Computed values

Q: What does r²SCAN give for a (10-10) film of Sc3Pt2 (about 12 Å thick)?
A: The theoretical Eg is 0.0 eV.

Q: What does PBEsol give for Ti₂HgBr₄ in No. 12?
A: The theoretical Eg is 0.2 eV.

Q: What does HSE06 give for the (101̄0) face of Cd₃S₂Se in No. 186 (7.3-Å-thick slab)?
A: The theoretical Eg is 2.4 eV.

Task: estimate the TM result for the (100) face of WRu₃ in No. 139 (5.7-Å-thick slab).
Answer: theoretical Eg 0.0 eV

Task: estimate the HSEsol result for MnIr₄ in No. 87 (remark: not the ground state).
Answer: theoretical Eg 0.0 eV

Q: What does HSE12 give for the (101̄0) face of Sc₄Pd₂CuIn in No. 166 (4.1-Å-thick slab)?
A: The theoretical Eg is 0.0 eV.

Q: What does HSE12s give for ordered GeSe₀.₇₅Te₀.₂₅ in No. 11?
A: The theoretical Eg is 1.1 eV.

Q: What does MGGAC give for Cd2HgS2Te in Imm2?
A: The theoretical Eg is 1.1 eV.

Q: What does HSE03+SOC give for Pd₃PtAu₂Zn₂ in No. 107?
A: The theoretical Eg is 0.0 eV.

Q: What does r²SCAN give for the (010) surface of WAs2 in C2/m (4.9 Å film)?
A: The theoretical Eg is 0.0 eV.

Q: What does rVV10 give for U₂Co₃Si in No. 194?
A: The theoretical Eg is 0.0 eV.

Task: estimate the PBEsol result for the (112̄0) face of SrCa₂N₂ in No. 164 (11.8-Å-thick slab).
Answer: theoretical Eg 0.8 eV